Computed values

When WGeSi (Cm) (+2% biaxial strain in the (001) plane) is calculated with PBE, the V/N is 15.0 Å3/atom.
We ran LDA on NiAs-type molybdenum mononitride (P63/mmc, hexagonal) (+4.5% shear deformation between [11-20] and [0001]) and found that its density of states N(E) averaged over approximately E_F ± 0.2 eV is 0.462 states/eV per atom, its avg. Fermi velocity v_F is 6.921 10⁵ m/s, its strain energy is 19.16 meV/atom and its shear stress is 13.85 GPa.
We ran r2SCAN+rVV10 on PtSiCSn (R3m) and found that its V/N is 15.2 Å3/atom.
When HfSnGe4Si2O16 (Cm, monoclinic) (-3% (100) biaxial strain) is calculated with PBEsol, the V/N is 9.4 Å3/atom.
We ran PBEsol on Li2VSe2 (P-4m2, tetragonal) (spins antiparallel between neighbouring (110) planes) and found that its density of states N(E) averaged over approximately E_F ± 0.4 eV is 0.684 states/eV per atom, its maximum local spin moment is 1.997 Bohr magnetons and its energy relative to the ferromagnetically initialized configuration is 212.2 meV per V atom.
We ran PET-OMat-S (machine-learned potential) on WMo3 (C2/m) (R-3m order) and found that its V/N is 15.9 Å3/atom.
When SnMgO2 (P4mm, tetragonal) (P = 3 GPa) is calculated with PBE+D3(BJ), the V/N is 15.4 Å3/atom.
When Li16Ta2P8O (R-3, rhombohedral) is calculated with MACE-MPA-0 (machine-learned potential), the V/N is 15.9 Å3/atom.
We ran r²SCAN on a sheet of WMoTe4 and found that its valence band maximum below the vacuum level is 4.90 eV.
When Au3CuSn4 (C2/m, monoclinic) is calculated with LDA, the density of states N(E) averaged over approximately E_F ± 0.2 eV is 0.316 states/eV per atom.
When MgCd2PAs (P3m1, trigonal) (under uniaxial strain of +1.2% in the [11-20] direction) is calculated with PBEsol, the ⟨ε_⊥⟩ is -0.402 %.
When Ga3PAs2 (P3m1, trigonal) (P3m1 ordering, 17% unlike pairs) is calculated with PBEsol, the ΔE relative to the P63mc configuration is 0.006 meV/atom.
We ran AM05 on Al3PAs2 (P3m1, trigonal) and found that its calculated direct gap E_g,dir is 1.942 eV.
When Tb3CoPt2Ga3 (P-62m, hexagonal) is calculated with PBE, the a-axis lattice constant is 7.128 Å and the c-axis lattice parameter is 3.954 Å.
When Y5Al3N8 (C2/m) is calculated with HSEsol, the calculated direct gap E_g,dir is 2.046 eV.
When PdPbBi (I4mm) (+0.5% biaxial strain in the (001) plane) is calculated with PBE+D3(BJ), the density of states at the Fermi energy is 0.419 states/eV per atom, the avg. Fermi velocity v_F is 8.690 10⁵ m/s, the strain energy is 0.408 meV/atom and the mean biaxial stress (tension positive) is 0.545 GPa.